Simulation summary

According to r2SCAN, ScHf<sub>2</sub>NbO<sub>8</sub> [I-4m2] has a hole conductivity effective mass (directional harmonic mean) of 2.670 m_0. At the LDA level, BeCu<sub>2</sub>SiS<sub>4</sub> [Aem2] (remark: doubtful) shows a hole conductivity effective mass (directional harmonic mean) of 0.912 m_0. At the PBEsol level, YbAsO4 [I41/amd] (remark: 4f levels left out) shows a hole conductivity effective mass (directional harmonic mean) of 2.686 m_0. According to WC, SrAuO2 [C2/m] (-1% uniaxial strain along [010]) (remark: doubtful) has a hole conductivity effective mass (directional harmonic mean) of 1.395 m_0. At the GLLB-SC level, Ba<sub>2</sub>SiSSe<sub>3</sub> [P2<sub>1</sub>/m] (remark: doubtful) shows a hole conductivity effective mass (directional harmonic mean) of 0.567 m_0. According to HSE06+D3(BJ), C<sub>26</sub>H<sub>8</sub>Br<sub>2</sub>F<sub>14</sub>N<sub>2</sub>O<sub>4</sub> [P-1] (remark: doubtful) has a hole conductivity effective mass (directional harmonic mean) of 5.375 m_0. At the GLLB-SC level, GeH3Cl [Cmc21] (at 4 GPa) (remark: doubtful) shows a hole conductivity effective mass (directional harmonic mean) of 1.096 m_0. According to PBEsol, Na<sub>2</sub>Cr<sub>2</sub>O<sub>7</sub> [C2/m] (remark: doubtful) has a hole conductivity effective mass (directional harmonic mean) of 4.393 m_0. At the LDA level, Cs<sub>6</sub>RbKHg<sub>4</sub>P<sub>4</sub> [Cm] (remark: doubtful) shows a hole conductivity effective mass (directional harmonic mean) of 2.473 m_0. At the r2SCAN level, NaPbSeF [P4/nmm] (remark: doubtful) shows a hole conductivity effective mass (directional harmonic mean) of 0.763 m_0. At the PBEsol level, ZnAl<sub>4</sub>As<sub>4</sub>S [R3m] shows a hole conductivity effective mass (directional harmonic mean) of 0.291 m_0, a Hill shear modulus of 38.22 GPa, a polycrystalline Young's modulus (Hill) of 97.35 GPa, a single-crystal elastic constant C11 of 130.0 GPa and a single-crystal elastic constant C12 of 45.93 GPa. According to PBEsol, Ga4Al2P3As3 [Pm] (+3.6% uniaxial strain along [100]) has a hole conductivity effective mass (directional harmonic mean) of 0.159 m_0, an E<sub>strain</sub> of 10.13 meV atom⁻¹ and an applied uniaxial stress (σ > 0 for tension) of 4.266 GPa.